crystal & case & method & remark & result \\
\hline
gas-phase reaction Cu(dmap)2 → Cu(dmap) + dmap & dmap: 1-dimethylamino-2-propoxo & a collision-limit estimate on ωB97M(2)//PBE0-D3(BJ) & not checked against measurements & upper limit of log10 k∞ (k∞ in s⁻¹) at 200 °C -17.0; upper limit of log10 k∞ (k∞ in s⁻¹) at 300 °C -10.2; upper limit of log10 k∞ (k∞ in s⁻¹) at 400 °C -5.5 \\
the gas-phase reaction SbMe2(OSiMe3) → SbMe2 + OSiMe3 & - & a collision-limit estimate on ωB97M(2)//PBE0-D3(BJ) & not checked against measurements & upper limit of log10 k∞ (k∞ in s⁻¹) at 200 °C -21.9; upper limit of log10 k∞ (k∞ in s⁻¹) at 300 °C -14.7; upper limit of log10 k∞ (k∞ in s⁻¹) at 400 °C -9.6 \\
gas-phase reaction SiI(NMe2)3 → Si(NMe2)3 + I & - & a collision-limit estimate on PBE0-D3(BJ) & not checked against measurements & upper limit of log10 k∞ (k∞ in s⁻¹) at 200 °C -19.8; upper limit of log10 k∞ (k∞ in s⁻¹) at 300 °C -13.3; upper limit of log10 k∞ (k∞ in s⁻¹) at 400 °C -8.8 \\
gas-phase reaction GaCl2(OSiH3) → GaCl(OSiH3) + Cl & - & a collision-limit estimate on ωB97M-V//PBE0-D3(BJ) & not checked against measurements & upper limit of log10 k∞ (k∞ in s⁻¹) at 200 °C -28.0; upper limit of log10 k∞ (k∞ in s⁻¹) at 300 °C -20.2; upper limit of log10 k∞ (k∞ in s⁻¹) at 400 °C -14.7 \\
the gas-phase reaction Ni(CO)3(thf) → Ni(CO)3 + THF & thf: tetrahydrofuran & a collision-limit estimate on CCSD(T)//PBE0-D3(BJ) & not checked against measurements & upper limit of log10 k∞ (k∞ in s⁻¹) at 200 °C 11.8; upper limit of log10 k∞ (k∞ in s⁻¹) at 300 °C 12.9 \\
the gas-phase reaction [InH2(OEt)]2 → 2 InH2(OEt) & - & a collision-limit estimate on ωB97M(2)//PBE0-D3(BJ) & not checked against measurements & upper limit of log10 k∞ (k∞ in s⁻¹) at 200 °C -3.4; upper limit of log10 k∞ (k∞ in s⁻¹) at 300 °C 0.7; upper limit of log10 k∞ (k∞ in s⁻¹) at 400 °C 3.6 \\
gas-phase reaction [AlMe2(OH)]2 → 2 AlMe2(OH) & - & a collision-limit estimate on CCSD(T)//PBE0-D3(BJ) & not checked against measurements & upper limit of log10 k∞ (k∞ in s⁻¹) at 200 °C -5.1; upper limit of log10 k∞ (k∞ in s⁻¹) at 300 °C -0.7; upper limit of log10 k∞ (k∞ in s⁻¹) at 400 °C 2.4 \\
gas-phase reaction Cd(NEt2)2 → Cd(NEt2) + NEt2 & - & a collision-limit estimate on r2SCAN-D4//PBE0-D3(BJ) & not checked against measurements & upper limit of log10 k∞ (k∞ in s⁻¹) at 200 °C -2.3; upper limit of log10 k∞ (k∞ in s⁻¹) at 300 °C 1.7; upper limit of log10 k∞ (k∞ in s⁻¹) at 400 °C 4.4 \\
gas-phase reaction WF5(OSiMe3) → WF5 + OSiMe3 & - & a collision-limit estimate on r2SCAN-D4//PBE0-D3(BJ) & not checked against measurements & upper limit of log10 k∞ (k∞ in s⁻¹) at 200 °C -31.6; upper limit of log10 k∞ (k∞ in s⁻¹) at 300 °C -22.7; upper limit of log10 k∞ (k∞ in s⁻¹) at 400 °C -16.4 \\
gas-phase reaction SnF2Cl2 → SnFCl2 + F & - & a collision-limit estimate on ωB97M-V//PBE0-D3(BJ) & not checked against measurements & upper limit of log10 k∞ (k∞ in s⁻¹) at 200 °C -32.0; upper limit of log10 k∞ (k∞ in s⁻¹) at 300 °C -23.4; upper limit of log10 k∞ (k∞ in s⁻¹) at 400 °C -17.3 \\
gas-phase reaction HfCl4 → HfCl3 + Cl & - & a collision-limit estimate on ωB97M-V//PBE0-D3(BJ) & not checked against measurements & upper limit of log10 k∞ (k∞ in s⁻¹) at 200 °C -38.2; upper limit of log10 k∞ (k∞ in s⁻¹) at 300 °C -28.6; upper limit of log10 k∞ (k∞ in s⁻¹) at 400 °C -21.8 \\
the gas-phase reaction MoO2Br2 → MoO2Br + Br & - & a collision-limit estimate on ωB97M(2)//PBE0-D3(BJ) & not checked against measurements & upper limit of log10 k∞ (k∞ in s⁻¹) at 200 °C -21.7; upper limit of log10 k∞ (k∞ in s⁻¹) at 300 °C -14.9; upper limit of log10 k∞ (k∞ in s⁻¹) at 400 °C -10.1 \\